## perovskite SrTiO3, (111) film at -0.5% biaxial strain, space group P-1
r²SCAN+rVV10 results
remark: not checked against measurements; its symmetry isn't settled
effective coordination number of Ti: 6
largest displacement of Ti from its ideal site: 0.00 Å
largest displacement of O from its ideal site: 0.14 Å

## amorphous multicomponent oxide with In, Ga and Zn cations in a mole ratio of 2:1:1, O atom (neighbours Ga at 1.84 Å (which has 4 O), In at 2.15 Å (5 O), In at 2.16 Å (6 O); 3.11 Å from the defect) at an O vacancy holding one H (charge -1; as H on metal; the missing O was bonded to 2 In and 1 Ga; nearest metals Ga at 1.5 Å, In at 1.7 Å, In at 2.3 Å, Ga at 3.8 Å and In at 3.9 Å)
DFT-r2SCAN results
remark: not checked against measurements; a learned potential made the glass; metals trap two of the electrons, and in HSE06 such forms are almost never as stable as charge +1; without the cell's charged background, about 0.2 eV higher per unit of positive charge; with the core hole its sign may differ
initial-state O 1s binding-energy shift (relative to its element's mean in the defect-free film): -0.20 eV
initial-state O 1s binding-energy shift (relative to the same atom without the defect): -0.37 eV

## amorphous InGaZnO4 with a low mass density of 5.53 g cm⁻³, O atom (of a hydroxyl; neighbours Ga at 1.92 Å (which has 4 O), Zn at 1.96 Å (4 O), Zn at 2.39 Å (5 O); H at 0.974 Å; 0.97 Å from the defect) at interstitial H (charge +1; as a hydroxyl; nearest metals Zn at 2.3 Å, Ga at 2.4 Å, Zn at 2.8 Å, Zn at 2.9 Å and Zn at 3.1 Å)
r²SCAN with a full core hole results
remark: such values missed their lab check; a learned potential made the glass
shift of the onset of the O K-edge absorption (relative to the same atom without the defect): 1.81 eV
shift of the centroid of the O K-edge absorption (relative to the same atom without the defect): 0.64 eV

## the reaction SiBrI* → SiI* + Br* on Si-terminated tetragonal MoSi2(112)
RPBE//rev-vdW-DF2 results
remark: not checked against measurements; the surface itself rearranges
reaction energy (each species adsorbed separately): -0.47 eV

## BaSnO3 with the perovskite structure, (111) film at 0% biaxial strain, space group Pm-3m
G0W0@PBEsol on r²SCAN+rVV10 geometries results
remark: not checked against measurements
computed band gap: 2.70 eV

## a-GaZnO (Ga:Zn = 5:1), O atom (bonded to 2 Ga and 1 Zn; 3.07 Å from the defect) at an O vacancy (charge 0; the missing O was bonded to 3 Ga; nearest metals Ga at 1.5 Å, Ga at 1.9 Å, Ga at 2.5 Å, Ga at 3.1 Å and Ga at 3.5 Å)
DFT-r2SCAN results
remark: not checked against measurements; a learned potential made the glass; with the core hole its sign may differ
initial-state O 1s binding-energy shift (relative to its element's mean in the defect-free film): -0.06 eV
initial-state O 1s binding-energy shift (relative to the same atom without the defect): 0.14 eV

## bare W(110) slab, reaction Hf(NMe2)4 → C8H23HfN4* + H* (by C-H scission; Hf(NMe2)4 = tetrakis(dimethylamido)hafnium) at a full inhibitor layer of bis(dimethylamino)dimethylsilane (bound by SiMe2(NMe2)2 → SiC4H12N* + C2H6N*; 1.3 per nm²), less one molecule per cell,, 1.48 nm² periodic slab, gas held at 10 Pa
transition-state theory on r²SCAN+rVV10 results
remark: not checked against measurements; with estimated vibrations
Arrhenius activation energy of the reaction from the adsorbed state (250 °C): 0.38 eV
log10 of the prefactor of the reaction from the adsorbed state in s⁻¹ (250 °C): 13.1
log10 of the rate constant of the reaction from the adsorbed state in s⁻¹ (250 °C): 9.5
log10 of the reverse rate constant in s⁻¹ (250 °C): 4.2
log10 of the reaction probability per collision (250 °C): 0.0

## a-GaZnO (Ga:Zn = 2:1), O atom (bonded to 2 Ga and 1 Zn; 3.61 Å from the defect) at interstitial H (charge -1; as a hydroxyl; nearest metals Zn at 2.4 Å, Zn at 2.5 Å, Zn at 2.6 Å, Zn at 2.8 Å and Ga at 2.8 Å)
HSE06 on r²SCAN geometries results
remark: such values missed their lab check; a learned potential made the glass; metals trap two of the electrons, and in HSE06 such forms are almost never as stable as charge +1; includes a lasting rearrangement of the glass
quadrupole coupling C_Q of ¹⁷O: 4.39 MHz

## ordered Hf0.5Zr0.5O2 (Pc, No. 7), F–N defect pair (F_{O}–N_{O}), polar orthorhombic phase, Hf and Zr in alternate (001) planes, charge +2, on the O site with 2 Hf at 2.04 to 2.13 Å and 1 Zr at 2.17 Å and the O site with 2 Zr at 2.04 to 2.16 Å and 1 Hf at 2.13 Å, atom: F with 2 Hf at 2.15 to 2.23 Å, 1 Zr at 2.38 Å and 4 O at 2.51 to 2.71 Å, part of the defect
PBEsol ΔSCF on r²SCAN geometries results
remark: such values missed their lab check, which had only other elements
core-level F 1s binding-energy shift (relative to F on O's site at charge +1): -0.02 eV

## isolated neutral In–Lu diatomic system, lowest unrestricted SCF solution located
scalar-relativistic r²SCAN results
expectation value of S² (2.6 Å apart): 2.13

## clean TiN (100) facet, MoCl5 adsorbed on a full inhibitor layer of ethanol (bound by EtOH → C2H5O* + ½ H2; 6.7 per nm²), slab cell with a surface area of 1.78 nm²
optB88-vdW//r²SCAN+rVV10 results
remark: not checked against measurements; the adsorbed precursor is ionized, so this holds only at about one per cell
molecular adsorption energy (negative if bound): -1.48 eV

## gas-phase dissociative ionization e⁻ + HfCl3(NEtMe) → HfCl2(NEtMe) + Cl⁺ + 2 e⁻
B2GP-PLYP-D3(BJ)//ωB97X-D3(BJ) results
remark: not checked against measurements
thermochemical threshold energy at 0 K: 18.26 eV

## amorphous multicomponent oxide with In, Ga and Zn cations in a mole ratio of 2:1:2, O atom (bonded to 1 Ga and 2 Zn; 3.47 Å from the defect) at an O vacancy holding one H (charge +1; as H on metal; the missing O was bonded to 1 In and 2 Ga; nearest metals Ga at 2.1 Å, Ga at 2.4 Å, In at 2.7 Å, Zn at 3.2 Å and Zn at 3.2 Å)
LAK on r²SCAN geometries results
remark: such values missed their lab check; a learned potential made the glass
quadrupole coupling C_Q of ¹⁷O: 5.26 MHz

## AlN(0001), with three F for every four top Al atoms, Cl atom (bonded to Al of the surface) of reacted AlCl3 (split into AlCl2 (on Al and F) and Cl (on Al)), coverage 1.00 per nm²
r²SCAN ΔSCF on r²SCAN+rVV10 geometries results
remark: not checked against measurements; the slab has an unscreened polarization field; other products may be lower
core-level Cl 2p3/2 binding-energy shift (relative to Cl bonded to Al in gaseous AlCl3): -1.88 eV
initial-state part of the Cl 2p3/2 shift (relative to Cl bonded to Al in gaseous AlCl3): -0.41 eV
final-state (screening) part of the Cl 2p3/2 shift (relative to Cl bonded to Al in gaseous AlCl3): -1.47 eV

## InSb-I, Ru substituting for In
DFT-HSE06 results
distance from the Ru atom to its nearest neighbour, Sb (charge 0): 2.58 Å
displacement of the Ru atom from the lattice site (charge 0): 0.03 Å

## CH2CHCH(CH2)O/Ir(111)
rev-vdW-DF2 results
net Bader charge on the adsorbate: -0.57 e
work function change on adsorption (one adsorbate per 1.03 nm²): -0.58 eV
highest harmonic wavenumber of the adsorbate: 3020 cm-1

## ligand substitution in water (C4H5NO4²⁻ + [Ru(H2O)6]³⁺ ⇌ [Ru(C4H5NO4)(H2O)3]⁺ + 3 H2O), ligand, in any protonation state: L-aspartate
ωB97M-V/SMD//B3LYP-D4 with 12 explicit outer waters results
remark: this method missed its lab check; the method's mean absolute error on like measurements is 1.8 log units
log10 of the binding constant at 25 °C: 20.6
standard Gibbs energy of reaction at 25 °C: -117.4 kJ/mol

## Si_ad on Si-terminated RuSi(210) (CsCl type), ideal surface with the energetically preferred termination
r²SCAN + transition-state theory with r²SCAN vibrations results
remark: this method missed its lab check on pure metals' adatoms; this ideal face wouldn't be stable in equilibrium
log10 of the defect's own diffusion coefficient in cm²/s at 300 °C (along [001]): -8.5

## polar orthorhombic (Pca21) ZrO2 with Ge on 6.25% of the cation sites, (001) epitaxial film, biaxial strain of -3%, alloy modelled by one Zr30Ge2O64 SQS, spatially uniform switching via a tetragonal structure
DFT (LDA) results
remark: the same calculation in r2SCAN+rVV10 missed its lab check; real films switch at far lower fields
intrinsic coercive field from the path's steepest slope (forward): 10.4 MV/cm
intrinsic coercive field from the path's steepest slope (backward): 8.6 MV/cm

## amorphous SiCN:H with a hydrogen content of 39 at.% (simulation cell Si36N22C28H54), one CH4 molecule, at the bottleneck in one periodic cell, closest contact 1.70 Å between H of the gas and H of the glass, opening centred 1.97 Å from the nearest atom of the undisturbed structure
PBE0-D3(BJ) on r²SCAN+rVV10 geometries results
remark: not checked against measurements; the glass is a bond-switching model
barrier to permeation (highest point of the easiest path through the glass, relative to the free gas): 0.59 eV
barrier to diffusion (highest point of the easiest path through the glass, relative to the lowest site): 0.81 eV

## N on O's site in amorphous Ga-Zn oxide (Ga:Zn = 1:5), at an O site originally bonded to Ga at 1.84 Å, Zn at 1.96 Å, Zn at 2.06 Å, Zn at 2.15 Å
DFT-r2SCAN results
remark: a learned potential made the glass; not checked against measurements, and a related check on crystals missed; one site in one model
transition level above valence band (+1/-1): 0.12 eV

## CH3NHCCH2/Ru(0001)
rev-vdW-DF2 results
shortest bond from adsorbate C to surface Ru: 2.05 Å
shortest bond from adsorbate N to surface Ru: 2.18 Å
C-C bond length within the adsorbate: 1.42 Å
longest C-N bond length within the adsorbate: 1.47 Å

## S⁺ + C + 2e⁻ channel in the electron ionization of gas-phase CS
CCSD(T)//ωB97X-D3(BJ) results
remark: not checked against measurements
thermochemical threshold energy at 0 K: 17.49 eV

## dissociation of C3F6 into CF3CCF2 and F in the gas phase, parent molecule: hexafluoropropene
ωB97M-V//ωB97X-D3(BJ) results
remark: not checked against measurements
bond dissociation energy at 0 K: 5.17 eV

## gas-phase ion-pair formation e⁻ + MoMeCl2 → MoCl2⁻ + CH3⁺ + e⁻
ωB97M-V//ωB97X-D3(BJ) results
remark: not checked against measurements
thermochemical threshold energy at 0 K: 9.84 eV

## silanol-terminated SiO2(101) in the α-cristobalite structure, αOH = 4.9 OH/nm² (single silanols only), reaction O-Sn(NMe2)3* + H2O + H2O → O-Sn(NMe2)2(OH)* + HNMe2 + H2O (co-reactant's ligand exchange; following O-H* + Sn(NMe2)4 → O-Sn(NMe2)3* + HNMe2; the grafted Sn is bonded to one O of the surface), lateral cell area of 1.63 nm²
rev-vdW-DF2//r²SCAN+rVV10 results
remark: not checked against measurements
co-adsorption energy of both molecules before reaction (negative if bound): -1.18 eV
reaction energy (from the separated reactants to the separated products): -0.19 eV
reaction energy (from the separated reactants to the separated products, at the best site found): -0.25 eV
reaction energy (from the separated reactants to the adsorbed products, before desorption): -1.49 eV
desorption energy of both gaseous products: 1.30 eV

## hydroxylated monoclinic HfO2(-111), with 2.3 terminal OH and 2.3 bridging OH per nm², surface Hf atom (bonded to 6 O and H; 1.6 Å below the adsorbate-free surface's top heavy atom) beside the adsorbed product of the step O-Hf(NMe2)3* → O-HfH(NMe2)2* + MeN=CH2 (earlier: Hf(NMe2)4 binds at O-H and loses NMe2 as HNMe2), coverage 0.76 per nm²
PBEsol ΔSCF on r²SCAN+rVV10 geometries results
remark: its lab check passed, but had no case like this; its calibration, in a metal, may not carry over; the product may have lower forms; less sure for a transition metal in a compound
core-level Hf 4f7/2 binding energy (from the vacuum level of the adsorbate-free surface, calibrated to one measured line): 20.96 eV

## substitutional P on the Se site in freestanding 2H-WSe2 monolayer
rev-vdW-DF2 results
remark: not checked against measurements
formation energy when neutral (from black P and solid Se): 1.40 eV

## conversion of Al(N(CH3)2)2 and TaBr5 into Al(N(CH3)2)2Br and TaBr4 (all adsorbed) on the aluminum-terminated (110) face of Al3Ta
r²SCAN+rVV10//rev-vdW-DF2 results
remark: the same calculation in rev-vdW-DF2 missed its lab check; only an estimate, as no saddle converged; further bonds break past the saddle
activation barrier from the separately adsorbed reactants: 0.28 eV

## amorphous In-Ga-Zn oxide (In:Ga:Zn = 2:2:1), O atom (bonded to 2 Ga and 1 Zn at 1.82 to 1.99 Å), defect-free, quenched sample 7
LAK on r²SCAN geometries results
remark: such values missed their lab check; a learned potential made the glass
quadrupole coupling C_Q of ¹⁷O: 4.76 MHz

## Al atom dissolved interstitially in amorphous ZrO2, Fermi level in the centre of the gap
DD-PBE0 on r²SCAN geometries results
remark: not checked against measurements; a learned potential made the glass
most stable charge state: 3 e

## c-Si, vacancy–F defect pair (V_{Si}–F_{i}), charge state -1, S = 1, approximately C_3v symmetry
PBEsol on HSE06 geometries results
remark: such values missed their lab check; not corrected for spin contamination
zero-field splitting D (spin-spin part only): 456 MHz
size of the zero-field splitting E (spin-spin part only): 0.00 MHz